DFT results

| Compound | Symmetry | Method | Remark | Mean density of states in a window of roughly ±0.4 eV centred on E$_{F}$ [states/eV per atom] | Degree of spin polarisation around E$_{F}$ [%] | max. atomic spin moment m$_{s}$ [μ_B] |
|---|---|---|---|---|---|---|
| tetragonal BaSrMn$_{2}$O$_{5}$ | P4/mmm | HSE06 | not the ground state | 0.072 | 100 | 3.470 |